## GeNb3Te6 in Pnma, (010) surface
RPBE results
adsorption energy of OH by RPBE: 1.58 eV

## (100) AgIrTe4 surface in P2/m, no. 10
RPBE results
adsorption energy of OH by RPBE: 0.46 eV
adsorption energy of OOH by RPBE: 3.77 eV
adsorption energy of OH less that of OOH by RPBE: -3.314 eV

## (112) La2In3Bi3 surface in Pmmm, no. 47
RPBE results
adsorption energy of OH by RPBE: -0.85 eV
adsorption energy of H less that of OH by RPBE: 1.08 eV

## (120) Ti11Co4Ga9 surface in Cmmm, no. 65
RPBE results
adsorption energy of OH by RPBE: -2.178 eV

## LuAu3 in Pmmn
RPBE results
remark: −1.04 eV on another face
adsorption energy of OH by RPBE: -0.53 eV

## Ho2IrGe in P21/m, (10-1) surface
RPBE results
adsorption energy of OH by RPBE: -1.36 eV

## (001) Ag6HgIn surface in Amm2, no. 38
RPBE results
remark: relaxed again into space group P-6m2, with a volume 8% larger than its try's
adsorption energy of OH by RPBE: 0.35 eV

## (201) NbAu3 surface in Pmmn, no. 59, slab: large
RPBE results
adsorption energy of OH by RPBE: -0.87 eV
adsorption energy of OOH by RPBE: 2.60 eV
adsorption energy of OH less that of OOH by RPBE: -3.471 eV

## ordered TiIn0.2Al0.8 in P4/mmm, no. 123
RPBE results
remark: −1.72 eV and −1.03 eV on other faces
adsorption energy of OH by RPBE: -1.981 eV

## Fe9Ir3B4 in Pm, (011) surface, slab: large
RPBE results
adsorption energy of OH by RPBE: -0.79 eV
adsorption energy of OOH by RPBE: 2.87 eV
adsorption energy of OH less that of OOH by RPBE: -3.653 eV

## (100) Cr5Si surface in Cmmm, no. 65, slab: large
RPBE results
adsorption energy of OH by RPBE: -1.275 eV

## (0001) CoNb4S8 surface in P63/mmc, no. 194, slab: large
RPBE results
adsorption energy of OH by RPBE: -0.147 eV

## (110) Li4Ag4Au surface in I4/mmm, no. 139
RPBE results
remark: relaxed again to a volume 9% larger than its try's
adsorption energy of OH by RPBE: -0.90 eV

## (0001) Ti2InN MAX phase surface, slab: large
RPBE results
adsorption energy of OH by RPBE: -2.321 eV

## (111) Ta3Ga2N surface in P4132, no. 213, slab: large
RPBE results
adsorption energy of OH by RPBE: -1.746 eV

## (210) ZrCuSi surface in Pnma, no. 62
RPBE results
adsorption energy of OH by RPBE: -1.14 eV
adsorption energy of CO by RPBE: -1.00 eV
adsorption energy of OH less that of CO by RPBE: -0.14 eV

## Sc3Cu2Ga in P-3m1, (11-20) surface
RPBE results
adsorption energy of OH by RPBE: -2.20 eV
adsorption energy of Cl by RPBE: -2.53 eV
adsorption energy of Cl less that of OH by RPBE: -0.329 eV

## sudburyite (palladium antimonide), (10-10)-oriented surface, slab: large
RPBE results
adsorption energy of OH by RPBE: 0.47 eV
adsorption energy of OOH by RPBE: 3.85 eV
adsorption energy of OH less that of OOH by RPBE: -3.377 eV

## (131) TmNiGe2 surface in Cmcm, no. 63
RPBE results
adsorption energy of OH by RPBE: -0.80 eV
adsorption energy of Cl by RPBE: -1.39 eV
adsorption energy of Cl less that of OH by RPBE: -0.585 eV

## (130) Pd3Ge2 surface in Cmcm, no. 63
RPBE results
adsorption energy of OH by RPBE: 0.29 eV
adsorption energy of OOH by RPBE: 3.65 eV
adsorption energy of OH less that of OOH by RPBE: -3.356 eV

## LiMn3O6 in Cm, (010) surface
RPBE results
remark: relaxed again to a volume 10% larger than its try's
adsorption energy of OH by RPBE: 0.16 eV
adsorption energy of OOH by RPBE: 3.20 eV
adsorption energy of OH less that of OOH by RPBE: -3.037 eV

## (111) ZrNi4Sn surface in F-43m, no. 216
RPBE results
adsorption energy of OH by RPBE: -0.32 eV
adsorption energy of Cl by RPBE: -1.40 eV
adsorption energy of Cl less that of OH by RPBE: -1.086 eV

## Mg3Ag2Cd3 in P-62m, (11-21) surface, slab: large
RPBE results
adsorption energy of OH by RPBE: -0.81 eV

## (101) DyCoSi surface in Pnma, no. 62
RPBE results
adsorption energy of OH by RPBE: -1.64 eV
adsorption energy of Cl by RPBE: -2.37 eV
adsorption energy of Cl less that of OH by RPBE: -0.732 eV